DFT results

| formula | symmetry | system | experimental value | method | remark | result |
|---|---|---|---|---|---|---|
| Mg2Zn2S3Se | P3m1 | under uniaxial strain of -1% in the [11-20] direction | - | r2SCAN | - | lattice constant a 3.966 Å; lattice constant c 12.94 Å; density 3.364 g/cm³; mean distance to the nearest neighbour 2.377 Å; shortest distance from Zn to its first shell of neighbours 2.333 Å; longest distance from Zn to its first shell of neighbours 2.447 Å |
| Cs2K3NaH4F2 | C2 | biaxially strained by +1.5% in the (001) plane | - | r2SCAN | - | volume 24 Å³ per atom |
| WRh2Al | P4/mmm | - | - | r2SCAN+rVV10+SOC | - | density of states within about 0.2 eV of the Fermi level 0.265 states/eV per atom; mean Fermi velocity 6.762 10⁵ m/s |
| HgZn3STe3 | P3m1 | biaxially strained by +1.6% in the (10-10) plane | - | MACE-MPA-0 (machine-learned potential) | - | volume 30 Å³ per atom |
| V4SiTe8 | F-43m | - | - | PBEsol | - | elastic constant C44 41.97 GPa; largest spin moment on one atom 1.026 μB; Poisson's ratio (Hill average) 0.240; longitudinal speed of sound in a polycrystal 4.136 km/s; transverse speed of sound in a polycrystal 2.420 km/s; elastic Debye temperature 277.7 K |
| CuZn2GaTe4 | I-42m | biaxially strained by +1.6% in the (100) plane | - | AM05 | - | volume 28 Å³ per atom |
| Ru3Al2Sn | P-3m1 | - | - | MACE-MPA-0 (machine-learned potential) | - | shear modulus (Hill average) 106.1 GPa; Young's modulus (Hill average) 268.7 GPa; elastic constant C11 331.8 GPa; elastic constant C12 117.8 GPa; elastic constant C13 127.9 GPa; elastic constant C33 310.9 GPa |
| Au4CuSn | Cmmm | - | - | r2SCAN | - | volume 17 Å³ per atom |
| BaCa2O3 | Immm | - | - | rigid-ion Morse (force field) | - | lowest optical phonon at the zone centre (negative if imaginary) 26.97 cm⁻¹ |
| SrLaAgSeTe2 | Cmcm | - | - | PBEsol | - | theoretical smallest direct gap 1.265 eV |
| NaTlSeS2 | Cc | - | - | PBEsol | - | volume 26 Å³ per atom |
| MgScSi2 | P4/mmm | - | - | LDA | - | volume 16 Å³ per atom |
| VSi2 | Cmcm | cell parameters taken from TiSi2 | - | r2SCAN | without LO-TO splitting | highest zone-center phonon frequency 406 cm⁻¹ |
| NbTi5C3N3 | P4mm | - | - | r2SCAN | - | volume 10 Å³ per atom |
| Cd2Zn3S3Se2 | R3m | - | - | HSE06 | - | theoretical band gap 1.7 eV |
| PdSbSe | Pmn2_1 | - | - | PET-MAD-S 1.6 (machine-learned potential) | - | shear modulus (Hill average) 27.60 GPa; Young's modulus (Hill average) 74.54 GPa; Poisson's ratio (Hill average) 0.350; longitudinal speed of sound in a polycrystal 3.987 km/s; transverse speed of sound in a polycrystal 1.915 km/s; elastic Debye temperature 226.8 K |
| Li2Cu | I4/mmm | - | - | HSE12s | - | volume 16 Å³ per atom |
| Mg2BeS3 | Cc | - | - | r2SCAN | - | volume 20 Å³ per atom |
| MgAg2Al2 | C2/m | - | - | HSE06 | - | bulk modulus 76 GPa |
| BaMg2H6 | P4/mmm | - | - | vdW-DF-C09 | - | lowest optical phonon at the zone centre (negative if imaginary) 152.5 cm⁻¹ |
| TaSi3C4 | R3m | - | - | PET-OMAD-S (machine-learned potential) | doubtful: the cell is unstable against strain in DFT | shear modulus (Hill average) 101.4 GPa; Young's modulus (Hill average) 261.5 GPa; elastic constant C11 402.0 GPa; elastic constant C12 96.54 GPa; elastic constant C13 105.0 GPa; elastic constant C33 449.2 GPa |
| SnIn4S7 | P-3m1 | - | - | rVV10 | - | elastic constant C44 12.80 GPa; Poisson's ratio (Hill average) 0.315 |
| tetragonal PbTiO3 | - | +3% shear deformation between [110] and [001] | - | HSE06 | - | theoretical band gap 3.2 eV |
| CdSnBr6 | R-3 | - | - | SevenNet-l3i5 (machine-learned potential) | - | formation energy -0.7 eV per atom |
| BiSbOS2 | P4/nmm | biaxially strained by +1.5% in the (001) plane | - | LDA | - | volume 20 Å³ per atom |
| WPt5 | P-62m | at 4.5 GPa | - | PBEsol | - | lowest optical phonon at the zone centre (negative if imaginary) 83.29 cm⁻¹ |
| MgZnSi2Sb3P | P1 | under uniaxial strain of +0.8% in the [001] direction | - | r2SCAN | - | lowest optical phonon at the zone centre (negative if imaginary) 63.47 cm⁻¹ |
| Al2Te5 | Cmc2_1 | (001) biaxial strain, ε_∥ = +2%, ε_⊥ = 0 | - | rVV10 | - | theoretical smallest direct gap 0.961 eV |
| 2H-CuAlO2 | P63/mmc | - | CuAlO2 (delafossite, R-3m): thermal conductivity = 3.5 W/(m K) (298 K, bulk material), thermal conductivity = 3.5 W/(m K) (298 K) | PET-MAD-S 1.6 (machine-learned potential) | - | mean lattice thermal conductivity at 300 K 55.60 W/(m K); lattice thermal conductivity across the c axis at 300 K 53.10 W/(m K); lattice thermal conductivity along the c axis at 300 K 60.59 W/(m K); mean lattice thermal conductivity at 300 K with a single isotope of each element 56.51 W/(m K) |
| KCs2P | Fm-3m | - | - | PET-OMat-S+D3(BJ) (machine-learned potential) | - | volume 38 Å³ per atom |
| W3SnSe4Te4 | Pmm2 | - | - | PBEsol | doubtful: it includes the strain energy of another functional's geometry | formation energy -0.1 eV per atom |
| Ga4PAs2Sb | P-4m2 | - | - | r2SCAN-L | - | formation energy -0.4 eV per atom |